Computed values

Task: estimate the r²SCAN+SOC result for Sc3NiGa3Si2 (P31m).
Answer: DOS near E$_F$ (about ±0.4 eV) 0.418 states/eV per atom

Task: estimate the r2SCAN result for rhombohedral SrCaPtAl (R3m, #160).
Answer: DOS near E$_F$ (about ±0.4 eV) 0.732 states/eV per atom

Q: What does HSEsol give for rhombohedral Mg$_2$Pd$_4$AuBi (R$\bar{3}$m, #166)?
A: The DOS near E$_F$ (about ±0.4 eV) is 0.301 states/eV per atom.

Q: What does r²SCAN+D3(BJ)-ATM give for neutral P$_\text{As}$ (site 1 of 2) in rhombohedral Y$_8$As$_4$PSe$_3$ (R$\bar{3}$m, #166) (cell size N$_{atoms}$ = 32)?
A: The DOS near E$_F$ (about ±0.4 eV) is 0.281 states/eV per atom.

Task: estimate the HSE06 result for Y3Ni2AuIn3 (P31m).
Answer: DOS near E$_F$ (about ±0.4 eV) 0.440 states/eV per atom

Q: What does HSE06 give for neutral v$_\text{Rh}$ (site 1 of 3) in rhombohedral SrLa$_2$Rh$_9$ (R$\bar{3}$m, #166) (cell size N$_{atoms}$ = 36)?
A: The DOS near E$_F$ (about ±0.4 eV) is 0.662 states/eV per atom.

Q: What does r2SCAN give for trigonal Y$_6$RuIn$_2$ (P31m, #157)?
A: The DOS near E$_F$ (about ±0.4 eV) is 1.119 states/eV per atom.

Task: estimate the PBEsol+U result for a neutral Ni vacancy in Co3NiAl4 (P4/mmm) (32-atom cell).
Answer: DOS near E$_F$ (about ±0.4 eV) 0.365 states/eV per atom, spin polarisation in the vicinity of the Fermi level 3.97 %, total spin magnetic moment of the cell 7.627 Bohr magnetons and maximum local spin moment 1.188 Bohr magnetons

Q: What does HSE12s give for Ge$_\text{C}$ in Zr$_3$AlC$_2$ MAX phase (P6$_3$/mmc, #194) (substitution level 1/12)?
A: The DOS near E$_F$ (about ±0.4 eV) is 0.249 states/eV per atom.

Task: estimate the r2SCAN result for Ta substituting for Zr in Mg2ZrNi9 (R-3m) (1 in 4).
Answer: DOS near E$_F$ (about ±0.4 eV) 0.878 states/eV per atom

Task: estimate the HISS result for A15 Ti$_3$Ir (Pm$\bar{3}$n, #223).
Answer: DOS near E$_F$ (about ±0.4 eV) 0.783 states/eV per atom

Task: estimate the rVV10 result for Ta substituting for Hf (next to 2 Se and 4 Te) in Hf4SSe4Te3 (P1) (1 in 8) (remark: doubtful: it relaxed to a cell whose proportions differ from the given one's by over 8%).
Answer: DOS near E$_F$ (about ±0.4 eV) 0.297 states/eV per atom

Q: What does LDA give for rhombohedral Y$_8$GeAs$_4$S$_3$ (R$\bar{3}$m, #166)?
A: The DOS near E$_F$ (about ±0.4 eV) is 0.246 states/eV per atom.

Task: estimate the LDA result for Zn$_\text{Sn}$ in gray tin (elemental tin) (substitution level 1/32) (remark: doubtful).
Answer: DOS near E$_F$ (about ±0.4 eV) 0.280 states/eV per atom

Task: estimate the AM05 result for Se$_\text{C}$ in Ti$_2$AlC MAX phase (P6$_3$/mmc, #194) (substitution level 1/8).
Answer: DOS near E$_F$ (about ±0.4 eV) 0.455 states/eV per atom

Q: What does PBEsol give for neutral Al$_\text{Ru}$ in cubic MnRuNiAl (F$\bar{4}$3m, #216) (cell size N$_{atoms}$ = 32)?
A: The DOS near E$_F$ (about ±0.4 eV) is 0.665 states/eV per atom, the spin polarisation in the vicinity of the Fermi level is 36.42 %, the total spin magnetic moment of the cell is 31.93 Bohr magnetons and the maximum local spin moment is 3.190 Bohr magnetons.